Computed values

Bi24SnGeO40 in P23
functional: HSEsol
calculated band gap with SOC: 3.22 eV
density: 9.40 g cm⁻³
E_hull (compound itself excluded from the hull): 9 meV atom⁻¹

BiCu16Al15Se16S16 in C2
functional: r2SCANh
calculated band gap with SOC: 1.84 eV
density: 4.36 g cm⁻³
E_hull (compound itself excluded from the hull): 29 meV atom⁻¹

Ga8BiAs7 in F-43m
functional: HSEsol
calculated band gap with SOC: 0.31 eV
density: 5.76 g cm⁻³
E_hull (compound itself excluded from the hull): 34 meV atom⁻¹

Mg15Zn8SnSe16S8 in P1
functional: r2SCANh
calculated band gap with SOC: 2.29 eV
density: 3.62 g cm⁻³
E_hull (compound itself excluded from the hull): 54 meV atom⁻¹

Zn11SnMo12O48 in C2
functional: r2SCANh
calculated band gap with SOC: 1.04 eV
density: 5.84 g cm⁻³
E_hull (compound itself excluded from the hull): 18 meV atom⁻¹

La2Ti3O9 in C2/m
functional: DFT-HSE06
calculated band gap with SOC: 3.57 eV

PbCd12Zn3Se16 in I-43m
functional: DFT-HSE06
calculated band gap with SOC: 1.42 eV

Bi3Ta12O32(AsO4) in Cm
functional: r2SCANh
calculated band gap with SOC: 4.10 eV
density: 8.39 g cm⁻³
E_hull (compound itself excluded from the hull): 30 meV atom⁻¹

La15LuSi24O72 in P1
functional: DFT-HSE06
calculated band gap with SOC: 6.12 eV

(AsSF3)(NSF3)15 in Cm
functional: HSE06+D3
calculated band gap with SOC: 4.39 eV
density: 2.19 g cm⁻³
E_hull (compound itself excluded from the hull): 510 meV atom⁻¹

Pb7CdTi8O24 in Pm-3m
functional: DFT-HSE06
calculated band gap with SOC: 2.67 eV
density: 8.08 g cm⁻³

Cu24Ta7PSe32 in P-43m
functional: r2SCANh
calculated band gap with SOC: 1.93 eV
density: 5.95 g cm⁻³
E_hull (compound itself excluded from the hull): 18 meV atom⁻¹

Ag8Ga7SbO16 in P1
functional: r2SCANh
calculated band gap with SOC: 1.91 eV
density: 6.54 g cm⁻³
E_hull (compound itself excluded from the hull): 126 meV atom⁻¹

LuGa3Nb12O36 in Cm
functional: r2SCANh
calculated band gap with SOC: 3.96 eV
density: 5.43 g cm⁻³
E_hull (compound itself excluded from the hull): 87 meV atom⁻¹

Sr5PbNb36O96 in C2
functional: DFT-HSE06
calculated band gap with SOC: 3.37 eV

Ba15MgHf4Ti12O48 in Cm
functional: DFT-HSE06
calculated band gap with SOC: 4.14 eV
density: 6.47 g cm⁻³
E_hull (compound itself excluded from the hull): 24 meV atom⁻¹